DFT results

PBEsol ΔSCF on r2SCAN+rVV10 geometries gives a surface Rh atom (bonded to H and 9 Rh; level with the adsorbate-free surface's top heavy atom; one of 4 alike) beside reacted Si2H6 (split into H2Si2 (on Rh) and 4 × H (on Rh)) on bare Rh(111) surface (adsorbed at a surface density of 1.01 × 10¹⁴ per cm²) (remark: its lab check passed, but had no case like this; other products may be lower) an E_B(Rh 3d5/2) (E_F = 0, calibrated to one experimental line) of 306.77 eV and a rhodium 3d5/2 core-electron binding energy shift (ΔCEBE) from the same level in the substrate of -0.45 eV.